Simulation summary

Calculations on a surface Ti atom (bonded to 5 N, and to Cl of the adsorbate; 0.1 Å below the adsorbate-free surface's top heavy atom; one of 2 alike) beside the adsorbed product of the step BCl3 → BCl2* + Cl* on bare TiN(100) (coverage 0.86 per nm²) with r2SCAN+rVV10 (remark: the product may have lower forms) yield a shortest Ti–N bond length of 2.01 Å, a longest Ti–N bond of 2.24 Å and a Ti–Cl(ads) bond length of 2.60 Å.